Calculated properties

formula; symmetry; case; experiment; theory; remark; magnetization M [μB per atom]
hexagonal barium manganese trioxide; P6₃mc, hexagonal; -0.75% biaxial strain in the (0001) plane; -; WC; -; 0.60
SmHfSi; I4/mmm; -; -; r2SCAN meta-GGA; -; 2.25
tetragonal Fe₂Pd₇Cu₁₉; P4mm, tetragonal; -; -; DFT (PBE); -; 0.23
MnTaP2; P-3m1; -; -; DFT-LDA; -; 0.44
InMnO3; P63/mmc; -2.4% biaxial strain in the (0001) plane, other dimensions held; -; DFT-LDA; not the ground state; 0.74
trigonal vanadium(IV) selenide; P3̄m1, trigonal; -; -; r²SCAN+rVV10; doubtful; 0.36
tetragonal MnFe; P4/mmm, tetragonal; on the lattice of MnGa; -; LDA (VWN); -; 2.05
cubic Fe₂CoGa; Fm3̄m, cubic; -; saturation moment per atom = 1.27 μB (L2_1); r2SCAN meta-GGA; -; 1.74
tetragonal HfRuN₂; P4/mmm, tetragonal; -; -; HSE06 hybrid DFT; doubtful: the k-mesh, or the interpolation on it, may be too coarse; 0.10
CaCo2P2; I4/mmm; -; -; DFT (PBE); -; 0.22
Mn2OSe; R-3m; at 5 GPa; -; DFT (PBEsol); -; 1.97
Cr4AlN3; P63/mmc; -; -; TPSS; -; 0.98